1. perovskite-type SrTiO3 in which hafnium replaces 1 of the titanium atoms in 4 formula units, film orientation: (001), in-plane lattice: clamped to SrRuO3, space group: P1, axes: pseudocubic with a ≤ b: DFT (LDA) (remark: the same calculation in PBEsol on the r2SCAN+rVV10 structure missed its lab check; functionals give different space groups; for one orientation of the dopants) a-axis high-frequency permittivity ε_∞ 5.72, high-frequency dielectric constant along b 5.72, high-frequency dielectric constant along c 5.57
2. reaction cyclo[C(C(C)(CH))CHCHC(CH2)CHCH]* → cyclo[C(CC)CHCHC(CH2)CHCH]* + CH* on Ru(0001): RPBE//rev-vdW-DF2 (remark: not checked against measurements) Δ_rE for separately adsorbed species -0.18 eV